Simulation summary

## NaSnBr3 (Cmc2_1), +1.5% biaxial strain parallel to (010)
rVV10 results
energy relative to the unstrained structure: 1.094 meV/atom
direction-averaged in-plane stress σip (positive for tension): 0.355 GPa

## CaGe3S4 (Pm), -2.4% biaxial strain parallel to (010)
LDA results
remark: doubtful: the cells may differ in a second way, such as a distortion that only some of them made, so their differences needn't come from the stated change
energy relative to the unstrained structure: 2.176 meV/atom

## Zn2GeSiN4 (I-42m), -2% uniaxial strain along [001]
r2SCAN results
energy relative to the unstrained structure: 2.805 meV/atom
tension-positive uniaxial stress: -4.045 GPa

## VCrNi8 (P4/m), +2.4% biaxial strain parallel to (001), zero out-of-plane strain
SevenNet-0 (machine-learned potential) results
energy relative to the unstrained structure: 15.22 meV/atom
direction-averaged in-plane stress σip (positive for tension): 9.038 GPa

## scheelite-type CaMoO4 (I4_1/a), uniaxial strain ∥ [001]: +2%
r2SCAN+rVV10 results
energy relative to the unstrained structure: 1.553 meV/atom
tension-positive uniaxial stress: 2.195 GPa

## In2Si2O7 (C2/m), -2% uniaxial strain along [001]
r2SCAN+D3(BJ) results
energy relative to the unstrained structure: 2.282 meV/atom
tension-positive uniaxial stress: -3.012 GPa

## Ta2Se3 (P2_1/m), -3% biaxial strain parallel to (010), zero out-of-plane strain
PET-OMat-S (machine-learned potential) results
energy relative to the unstrained structure: 23.23 meV/atom
direction-averaged in-plane stress σip (positive for tension): -6.702 GPa

## GaAl2N3 (Immm), -2.4% uniaxial strain along [010]
PBEsol results
energy relative to the unstrained structure: 5.349 meV/atom
tension-positive uniaxial stress: -8.409 GPa

## Ti3Pt (Pm-3n), +2% biaxial strain parallel to (111)
PET-OMAD-S (machine-learned potential) results
energy relative to the unstrained structure: 10.05 meV/atom
direction-averaged in-plane stress σip (positive for tension): 5.226 GPa

## InAl3PSb3 (R3m), uniaxial strain ∥ [11-20]: -3%
r2SCAN results
energy relative to the unstrained structure: 7.319 meV/atom
tension-positive uniaxial stress: -2.781 GPa

## In4S4TeSe (Imm2), +4.5% shear strain between [010] and [001]
rMS-RPBEl results
energy relative to the unstrained structure: 2.809 meV/atom
τ: 0.540 GPa

## Ba5Te3SSe (Cm), shear strain of +1.8% between the [001] and [010] directions
PET-OMAD-S (machine-learned potential) results
energy relative to the unstrained structure: 1.023 meV/atom
τ: 0.481 GPa

## Ca4Bi2O (I4/mmm), +3% shear strain between [100] and [001]
r2SCAN+D3(BJ)-ATM results
energy relative to the unstrained structure: 2.086 meV/atom
τ: 0.855 GPa

## bct Si (I4/mmm), -0.75% uniaxial strain along [001]
PBEsol results
energy relative to the unstrained structure: 0.626 meV/atom
tension-positive uniaxial stress: -1.258 GPa

## PbF4 (I4/mmm), +1.5% biaxial strain in the (001) plane
LDA results
energy relative to the unstrained structure: 4.682 meV/atom
direction-averaged in-plane stress σip (positive for tension): 3.656 GPa

## TaNbBi2 (Pmm2), +2% biaxial strain in the (010) plane
HISS results
remark: doubtful
energy relative to the unstrained structure: 6.575 meV/atom

## FeB-type TiSi (Pnma), +1.6% biaxial strain parallel to (100), zero out-of-plane strain
PET-MAD-S 1.6 (machine-learned potential) results
energy relative to the unstrained structure: 8.027 meV/atom
direction-averaged in-plane stress σip (positive for tension): 5.258 GPa

## cubic KTaO3, +1.5% biaxial strain parallel to (110), zero out-of-plane strain
PET-MAD-S 1.6 (machine-learned potential) results
energy relative to the unstrained structure: 7.549 meV/atom
direction-averaged in-plane stress σip (positive for tension): 6.179 GPa

## YSH (P6_3/mmc), +2% biaxial strain parallel to (11-20)
SCAN+rVV10 results
energy relative to the unstrained structure: 6.721 meV/atom
direction-averaged in-plane stress σip (positive for tension): 4.037 GPa

## β-Ga2O3, +2% biaxial strain parallel to (001)
LDA results
energy relative to the unstrained structure: 8.807 meV/atom
direction-averaged in-plane stress σip (positive for tension): 6.766 GPa

## Cs2LiTlCl6 (Fm-3m), +1% biaxial strain parallel to (001)
r2SCAN results
energy relative to the unstrained structure: 0.600 meV/atom
direction-averaged in-plane stress σip (positive for tension): 0.327 GPa

## InGa2BP4 (R3m), +0.5% biaxial strain parallel to (0001)
r2SCAN results
energy relative to the unstrained structure: 0.558 meV/atom
direction-averaged in-plane stress σip (positive for tension): 0.913 GPa

## InAl4P3As2 (Imm2), -1.2% biaxial strain parallel to (001)
SevenNet-l3i5 (machine-learned potential) results
energy relative to the unstrained structure: 2.066 meV/atom
direction-averaged in-plane stress σip (positive for tension): -1.207 GPa

## ZnHgO2 (C2/c), -4.5% biaxial strain parallel to (001), zero out-of-plane strain
optPBE-vdW results
energy relative to the unstrained structure: 50.27 meV/atom
direction-averaged in-plane stress σip (positive for tension): -14.00 GPa

## ScGa2AlN4 (P-4m2), -1% biaxial strain parallel to (110)
PBEsol results
energy relative to the unstrained structure: 1.684 meV/atom
direction-averaged in-plane stress σip (positive for tension): -2.104 GPa

## ilmenite-type ZnGeO3, -2.4% biaxial strain parallel to (0001)
PET-OMat-S (machine-learned potential) results
energy relative to the unstrained structure: 15.89 meV/atom
direction-averaged in-plane stress σip (positive for tension): -10.51 GPa

## LaNiO2 (P4/mmm), -1.6% biaxial strain in the (001) plane
HSEsol results
remark: doubtful
energy relative to the unstrained structure: 7.685 meV/atom
direction-averaged in-plane stress σip (positive for tension): -6.778 GPa

## BaMg3La2 (P4/mmm), -1.5% uniaxial strain along [110]
PET-OMAD-S (machine-learned potential) results
energy relative to the unstrained structure: 0.144 meV/atom
tension-positive uniaxial stress: -0.157 GPa

## CsRbSn2O3 (R-3m), -0.8% biaxial strain parallel to (10-10)
LDA results
energy relative to the unstrained structure: 0.619 meV/atom
direction-averaged in-plane stress σip (positive for tension): -0.536 GPa

## InNbO4 (Pnc2), -1.2% biaxial strain parallel to (001)
PET-OMat-S (machine-learned potential) results
energy relative to the unstrained structure: 2.927 meV/atom
direction-averaged in-plane stress σip (positive for tension): -3.078 GPa

## HfGeO4 (Cmmm), +3% biaxial strain parallel to (001), zero out-of-plane strain
PBEsol results
energy relative to the unstrained structure: 26.34 meV/atom
direction-averaged in-plane stress σip (positive for tension): 12.19 GPa

## Mg3CdTeS3 (R3m), uniaxial strain ∥ [11-20]: +1%
SCAN+rVV10 results
energy relative to the unstrained structure: 0.864 meV/atom
tension-positive uniaxial stress: 0.378 GPa